DFT results

With r²SCAN, we obtain for the (110) surface plane of SnAuMg2 (P4/mmm) (slab thickness = 9.2 Å) (remark: doubtful) a density of states within about 0.2 eV of the Fermi level of 0.379 states/eV per atom.